Crystal & Symmetry & Method & ρ(300 K) [μΩ-cm] \\
\hline
ScTiP & P4/nmm, No. 129 & r²SCAN & 41.9 \\